K2B3C13 [P6/mmm] by DFT (r2SCAN) => formation energy -0.11 eV/atom
Sr3Zr2O6(100) surface [Cmc21] by DFT (r2SCAN) => surface energy 0.93 J/m2
SrMn4(PO4)6 [P21] by r2SCAN+U => shear modulus 70 GPa, Young's modulus 173 GPa
Cs11La13N2S23 [Pm] by DFT (r2SCAN) => shear modulus 22 GPa, Young's modulus 55 GPa
ZrMo3N6 [Pmn21], (010) surface by DFT (r2SCAN) => work function 6.98 eV
Li2PtGa [F-43m] by DFT (r2SCAN) => formation energy -0.69 eV/atom
GdAg7HgSn3Te4Se8 [P1] by r2SCAN+rVV10 (remark: the magnetic order is undecided) => magnetic moment 0.29 μB/atom
Zr15WN16(100) surface [Im-3m] by RPBE => adsorption energy of H by RPBE -0.78 eV
BiCr8TiSn7As7O48 [C2] by r2SCAN+U => bulk modulus 220 GPa
RuSeS [P213] by DFT (r2SCAN) => formation energy -0.60 eV/atom
RbHfAsSe [P4/nmm] by DFT (r2SCAN) => formation energy -1.26 eV/atom
ScTiPd2 [Fm-3m] by DFT (r2SCAN) => volume 16.8 Å³/atom
MnPdHg [I4mm] by DFT (r2SCAN) => magnetic moment 1.41 μB/atom
trirutile NiTa2O6(110) surface by r2SCAN+U => ionization potential 7.43 eV
PrCoSn2 [P21/m], (010) surface by DFT (r2SCAN) => surface energy 0.88 J/m2
CuSi2N3 [Cmc21] by hybrid DFT (HSE06) => calculated band gap 3.46 eV